Simulation summary

r²SCAN+SOC run on tetragonal CaPtGa₅ (P4/mmm, tetragonal) finished: density of states within about 0.4 eV of the Fermi level = 0.280 states/eV per atom
AM05 run on tetragonal V₃B₂ (P4/mbm, tetragonal), Ir replacing vanadium (Ir_V) (12-fold site), 1 out of 18 finished: density of states within about 0.4 eV of the Fermi level = 0.442 states/eV per atom
HSE06 run on tetragonal LaIr₂Ga₂ (I4/mmm, tetragonal), Ge replacing Ga (Ge_Ga), 1 out of 10 finished: density of states within about 0.4 eV of the Fermi level = 0.352 states/eV per atom
r²SCAN+D3(BJ)+SOC run on Si2CGe (Cm) finished: density of states within about 0.4 eV of the Fermi level = 0.146 states/eV per atom
EV93 run on Co7Ge3Si (P3m1), Sb substituting for Ge (8-fold site), 16.7% Sb finished: density of states within about 0.4 eV of the Fermi level = 1.086 states/eV per atom, spin polarisation near the Fermi level = -33.04 %, largest spin moment on one atom = 1.159 μB
optB88-vdW run on monoclinic Pd₆Au₂Ag (C2/m, monoclinic), neutral Au vacancy (V_Au), 36 atoms per supercell finished: density of states within about 0.4 eV of the Fermi level = 1.278 states/eV per atom
optB86b-vdW run on tetragonal Hf₅Pd₃ (P4/mmm, tetragonal) finished: density of states within about 0.4 eV of the Fermi level = 0.793 states/eV per atom
LAK run on Hf3NbO (R-3m) finished: density of states within about 0.4 eV of the Fermi level = 0.506 states/eV per atom
GGA-PBEsol run on tetragonal TiIr₄Zn₂Ga (P4/mmm, tetragonal), Hf replacing Ti (Hf_Ti), 1 out of 4 finished: density of states within about 0.4 eV of the Fermi level = 0.205 states/eV per atom
HISS run on tetragonal TaPdZn₂ (P4/mmm, tetragonal), neutral Zn antisite on the Ta site (Zn_Ta), 32 atoms per supercell finished: density of states within about 0.4 eV of the Fermi level = 0.367 states/eV per atom
HSE06 run on tetragonal Ti₃Cu₂Ga (P4/mmm, tetragonal) finished: density of states within about 0.4 eV of the Fermi level = 0.745 states/eV per atom
r²SCAN run on hexagonal HfMoN₂ (P-6m2, hexagonal), neutral Mo antisite on the Hf site (Mo_Hf), 32 atoms per supercell finished: density of states within about 0.4 eV of the Fermi level = 0.459 states/eV per atom
HISS run on monoclinic HfTi₄C₂N₃ (C2/m, monoclinic), neutral N vacancy (V_N) (next to 1 Hf and 5 Ti), 30 atoms per supercell finished: density of states within about 0.4 eV of the Fermi level = 0.245 states/eV per atom
BLYP run on monoclinic Ti₃NbC₂N₂ (Pm, monoclinic), neutral Ti vacancy (V_Ti) (site 2 of 4), 32 atoms per supercell finished: density of states within about 0.4 eV of the Fermi level = 0.309 states/eV per atom
HSE12s run on tetragonal Ru₂Rh₃CoAl₆ (I4/mmm, tetragonal) (remark: doubtful) finished: density of states within about 0.4 eV of the Fermi level = 0.187 states/eV per atom
r²SCAN+D3(BJ) run on trigonal CuAs₂Se (P3m1, trigonal), Fe replacing Cu (Fe_Cu), 1 out of 9 finished: density of states within about 0.4 eV of the Fermi level = 0.392 states/eV per atom, spin polarisation near the Fermi level = 5.55 %, net spin moment of the cell = 3.354 μB, largest spin moment on one atom = 3.268 μB